Simulation summary

formula	symmetry	system	experimental value	theory	remark	result
LiAgCl2	R3m	-	-	PET-OMat-S+D3(BJ) (machine-learned potential)	-	elastic stiffness coefficient c44 3.96 GPa; polycrystalline Poisson's ratio ν (Hill average) 0.429; polycrystalline P-wave velocity 3.124 km/s; polycrystalline transverse sound velocity 1.102 km/s; Debye temperature from elastic constants 131.8 K
BaSn3O4	Cm	keeping the PbSn3O4 lattice	-	r2SCAN+rVV10	-	harmonic average of the effective mass of holes over crystal directions 1.469 m0
FeP2	Pnnm	on the lattice of FeAs2	-	PET-OMat-S (machine-learned potential)	-	lowest zone-centre optic mode frequency (negative when imaginary) -110.3 cm^-1
K2TaNbS6	P4/mmm	-	-	DFT-LDA	-	density 4.150 g/cm3; average nearest-neighbor distance 2.584 Å; cell length a 4.775 Å; unit-cell parameter c 9.552 Å; ⟨d⟩ from the S site to its 2 NNs 2.388 Å
corundum-type Ga2O3	-	[0001]–[1-100] shear strain: +4.5%	unstrained Ga2O3 (α, corundum, R-3c): band gap 5.1 eV	GLLB-SC	-	calculated E_g 4.84 eV
Zr2TiVSi8	P2	-	-	MACE-MPA-0 (machine-learned potential)	without LO-TO splitting	highest Γ-point phonon frequency 364 cm^-1
InVTe4	P21/m	non-spin-polarized	-	DFT (PBE)	-	calculated E_g 0.00 eV
Sr2TaSnO6	P4/mmm	-	-	DFT (PBE)	doubtful	density of states within about 0.2 eV of the Fermi energy 0.096 states/eV per atom
K2WCl6	Fm-3m	under 1 GPa pressure	-	HSEsol	-	calculated E_g 0.00 eV
Cd3Br4Cl2	P-1	ε_biax = -3.6% in the (100) plane, all other strains zero	-	MACE-MPA-0+D3(BJ) (machine-learned potential)	-	elastic strain energy 14.85 meV per atom; direction-averaged in-plane stress σ_ip (positive for tension) -2.610 GPa
V6PN2	P-31c	-	-	MS2	doubtful: it includes the strain energy of another functional's geometry	E_form -0.66 eV atom⁻¹
MgAl4HfN6	Cm	-	-	PET-OMAD-S (machine-learned potential)	-	K_0 172 GPa
TaNbW2Mo2	Amm2	+1.6% biaxial strain in the (100) plane	-	DFT (PBEsol)	-	cell length a 3.139 Å; unit-cell edge length b 4.593 Å; unit-cell parameter c 13.68 Å; density 14.04 g/cm3; average nearest-neighbor distance 2.729 Å; smallest first-neighbour distance of molybdenum 2.703 Å
L12 Ni3Ge	Pm-3m	at 4 GPa	-	PET-OMAD-S (machine-learned potential)	-	lowest zone-centre optic mode frequency (negative when imaginary) 179.6 cm^-1
La3Rh2	R-3	-	-	PET-OMat-S (machine-learned potential)	-	E_form -0.65 eV atom⁻¹
Zn4InGaO7	P63/mmc	-	-	DFT (PBE)	-	atomic volume 12.3 Å³/atom